DFT results

formula & symmetry & case & functional & remark & result \\
\hline
Ta3NbC4 & Cmmm & +3% uniaxial strain along [001], other dimensions held & PBEsol & - & DOS within ~0.2 eV of E$_{F}$ 0.334 states/eV per atom \\
zircon-type ScPO4 & I41/amd & - & PBEsol & without LO-TO splitting & highest-frequency Γ mode without LO–TO splitting 1055 cm^-1 \\